Simulation summary

r²SCAN+rVV10 gives a-Hf₂₇Al₇.₆O₆₅.₄ (remark: a learned potential made the glass) a material density of 8.482 g/cm^3, a Young's modulus of 162 GPa, a mean cation coordination number of 6.14, a mean nearest-neighbour bond distance of 2.061 Å and a formation energy relative to the pure elements of -3.63 eV atom⁻¹.
r2SCAN gives amorphous Sb30Ge16Te39Se15 (remark: a learned potential made the glass) a dielectric constant κ (static) of 43.7.
r2SCAN predicts that a-Si–Al–O–N (33.4 at.% Si, 5.4 at.% Al, 33.6 at.% O and 27.5 at.% N) (remark: a learned potential made the glass) has a dielectric constant κ (static) of 5.98.
r²SCAN with HSE06's shift predicts that amorphous La56Al44 oxide (remark: a learned potential made the glass) has a calculated Tauc-plot optical bandgap of 5.49 eV and a refractive index at a wavelength of 633 nm of 1.908.